DFT results

Q: What does HSE06 give for the silver zinc gallium sulfide AgZn2GaS4 in I-42m, no. 121?
A: The HSE06 Fermi surface complexity factor for electrons is 1, the HSE06 conduction-band effective mass in the light-mass direction is 0.20 m₀, the largest principal electron effective mass (HSE06) is 0.21 m₀, the min[E_CB2(k) − E_CB1(k)] for k near the CBM (HSE06) is 1.33 eV, the assured HSE06 conduction-band complexity factor is 1 and the assured m*_DOS,e (HSE06) is 0.20 m₀.